Simulation summary

Ga4Al4TeSe7 in P3m1, neutral Se vacancy (site 7 of 7), 48-atom cell, from the pure elements | LDA (remark: doubtful: it includes the strain energy of another functional's geometry) | defect formation enthalpy ΔHf: 3.15 eV
NiZnAs in F-43m, neutral Ni-on-As antisite, 24-atom cell, from the pure elements | mBEEF (remark: doubtful: it includes the strain energy of another functional's geometry) | defect formation enthalpy ΔHf: 1.78 eV
BaP2O4H4 in Ccce, neutral H vacancy, 44-atom cell, from the pure elements | BEEF-vdW (remark: doubtful: it includes the strain energy of another functional's geometry) | defect formation enthalpy ΔHf: 1.33 eV
Cu4Sr3As4 in P-3m1, Va_Sr× (site 2 of 2), 33-atom cell, chemical potentials of the pure elements | SOGGA (remark: doubtful: it includes the strain energy of another functional's geometry) | defect formation enthalpy ΔHf: 3.95 eV
NiLaCa2Sr in P4/mmm, Va_Ca×, 30-atom cell, chemical potentials of the pure elements | PBEsol | defect formation enthalpy ΔHf: 1.23 eV
AgPd2S3 in P-3m1, Va_Pd× (6-fold site), 36-atom cell, chemical potentials of the pure elements | PBEsol | defect formation enthalpy ΔHf: 2.59 eV
CuPt2 in P3m1, Va_Cu× (next to 5 Cu and 7 Pt), in the platinum-rich limit, using a cell of 36 atoms | r2SCAN | defect formation enthalpy ΔHf: 0.79 eV
In2YRbI6 in R3, Y_i×, 30-atom cell, chemical potentials of the pure elements | LDA (remark: doubtful: it includes the strain energy of another functional's geometry) | defect formation enthalpy ΔHf: 0.10 eV